freestanding (100)-oriented HfO2 thin film 6 cation layers thick, cut from the ferroelectric orthorhombic Pca2_1 phase, polar axis c, at -3% biaxial strain, bare | one-shot HSE06 on r2SCAN+rVV10 orbitals and geometries (remark: not checked against measurements; the k-mesh can miss a band edge) | electron affinity (from the bulk band edge, mean of both faces): 2.84 eV
freestanding (101)-oriented ZrO2 thin film 8 cation layers thick, cut from the ferroelectric orthorhombic Pca2_1 phase, polar axis c, with 1 × (O replaced by N on the positive face and H⁺ added on the negative face) per 37 Å² cell | HSE06 on r2SCAN+rVV10 geometries (remark: not checked against measurements; sensitive to the arrangement of H; the k-mesh can miss a band edge) | electron affinity (from the bulk band edge, polarization's positive face): 1.69 eV | electron affinity (from the bulk band edge, polarization's negative face): 1.14 eV
free-standing (110) slab of tetragonal (P42/nmc) Hf0.5Zr0.5O2 with 6 cation layers, indexed on a 3.6 × 3.6 × 5.2 Å cell, Hf and Zr in alternate planes, at +3% biaxial strain, bare, held to its symmetry | HSE06 on r2SCAN+rVV10 geometries (remark: not checked against measurements; keeps its phase only while its symmetry is held; the k-mesh can miss a band edge) | electron affinity (from the bulk band edge, mean of both faces): 2.81 eV